Simulation summary

SrAu5Zn2 [Immm] by r2SCAN → colour CIELAB (L*) 90, colour CIELAB (a*) -4, colour CIELAB (b*) 9, colour CIELAB (C*) 9
Ba2AgAu6Ga [R-3m] by r2SCAN → colour CIELAB (L*) 81, colour CIELAB (a*) -6, colour CIELAB (b*) 5, colour CIELAB (C*) 8
CaSc3Cu8 [P3m1] by r2SCAN → colour CIELAB (L*) 79, colour CIELAB (a*) 3, colour CIELAB (b*) 4, colour CIELAB (C*) 5
MgIr4Zn2Sn [P4/mmm] by r2SCAN → colour CIELAB (L*) 75, colour CIELAB (a*) 0.00, colour CIELAB (b*) 1, colour CIELAB (C*) 1
Ag3SbSe4 [I-42m] by r²SCAN+rVV10 → colour CIELAB (L*) 57, colour CIELAB (a*) 0.00, colour CIELAB (b*) -7, colour CIELAB (C*) 7
Sc2CuGa3 [Pmm2] by r2SCAN → colour CIELAB (L*) 76, colour CIELAB (a*) 1, colour CIELAB (b*) 6, colour CIELAB (C*) 6
RhIrGaAl [F-43m] by r2SCAN → colour CIELAB (L*) 73, colour CIELAB (a*) 0.00, colour CIELAB (b*) 2, colour CIELAB (C*) 2
Sc2AuAl [P4/mmm] by r2SCAN → colour CIELAB (L*) 74, colour CIELAB (a*) -2, colour CIELAB (b*) 4, colour CIELAB (C*) 5
Mg8RhBi2 [C2/m] by r2SCAN → colour CIELAB (L*) 81, colour CIELAB (a*) -2, colour CIELAB (b*) 0.00, colour CIELAB (C*) 2
BaPt2InSn [P2_1/m] by r2SCAN → colour CIELAB (L*) 82, colour CIELAB (a*) -5, colour CIELAB (b*) 17, colour CIELAB (C*) 18
Sc2RhSi2 [C2/m] by r2SCAN → colour CIELAB (L*) 74, colour CIELAB (a*) 0.00, colour CIELAB (b*) 1, colour CIELAB (C*) 1
La2TeS [R-3m] by r²SCAN+rVV10 → colour CIELAB (L*) 50, colour CIELAB (a*) 21, colour CIELAB (b*) 2, colour CIELAB (C*) 21
Sc2NiPt2Cu [Ibam] by r2SCAN → colour CIELAB (L*) 81, colour CIELAB (a*) -1, colour CIELAB (b*) 0.00, colour CIELAB (C*) 1
BiCu3O4 [Pm-3n] by r²SCAN+U → colour CIELAB (L*) 55, colour CIELAB (a*) -3, colour CIELAB (b*) -8, colour CIELAB (C*) 8
TiNbRu2 [P4/mmm] by r2SCAN → colour CIELAB (L*) 81, colour CIELAB (a*) 0.00, colour CIELAB (b*) -3, colour CIELAB (C*) 3
CaYAu4Zn2 [P4/mmm] by r2SCAN → colour CIELAB (L*) 92, colour CIELAB (a*) -1, colour CIELAB (b*) 9, colour CIELAB (C*) 9